Simulation summary

compound & symmetry & system & theory & result \\
\hline
Ti2Pd2InGa & P-6m2 & - & r2SCAN & cell parameter a 4.534 Å; c-axis length 5.459 Å \\
IrOSc3 & Cmcm, No. 63 & S_O center, 1/6 substitution & r2SCAN & cell parameter a 3.372 Å; lattice parameter b 11.45 Å; c-axis length 8.690 Å; average distance from the impurity site to the 6 nearest atoms 2.479 Å; volume change per atom 4.070 % \\